r²SCAN run on 3C-CSi (F-43m), interstitial Pt, in the energetically most favorable arrangement on its migration route (remark: not checked against measurements) finished: Ω_rel at q = 0 = 21.7 Å3
DD-r2SCAN run on diamond cubic Si (Fd-3m), Si vacancy, ground-state configuration in each charge state finished: Ω_rel for q = +1 with E_F at the valence-band maximum = -7.6 Å3, relaxation volume of the defect with charge +1, electron chemical potential at the CBM = -10.3 Å3, minimum dE_f/dε over defect orientations for biaxial tensile strain in the (001) plane, q = +1, E_F at the VBM = 59 meV/%, largest (most positive) strain derivative of the formation energy among defect orientations, (001) biaxial tension, charge state +1, Fermi level at the valence band maximum = 59 meV/%, dE_f/dε for uniaxial stress ∥ [110] (ε > 0 in tension, q = +1, E_F = E_VBM, min. over orientations) = -7 meV/%, formation energy change per unit tensile strain under [110] uniaxial stress, highest value over orientations, q = +1, E_F at the valence band maximum = 62 meV/%
HSE06 run on monoclinic HfO₂ (P2₁/c), Co-on-Hf substitution, ground-state configuration in each charge state (remark: not checked against measurements) finished: Ω_rel for q = -1 with E_F at the valence-band maximum = -2.1 Å3, relaxation volume of the defect with charge -1, electron chemical potential at the CBM = -2.2 Å3